1. orthorhombic Tb-Ir-Ga compound Tb3Ir3Ga8 [Immm, No. 71]: DFT-r2SCAN formation energy from the elements -0.75 eV per atom
2. rhombohedral sodium cerium manganese selenide Na4Ce3MnSe8 [R-3m, No. 166]: r2SCAN+rVV10 formation energy from the elements -1.70 eV per atom